Simulation summary

FrYSe2 (space group R-3m)
functional: r²SCAN+rVV10
Y–Se nearest-neighbor distance: 2.89 Å
Fr–Se nearest-neighbor distance: 3.63 Å